According to r²SCAN, VMnSb (P4/nmm) has a density of 7.14 g cm⁻³, a signed distance to the hull of all other phases (positive above) of 62 meV atom⁻¹, a cohesive energy of 3.67 eV atom⁻¹ and a density of states at the Fermi level of 0.72 per eV per atom.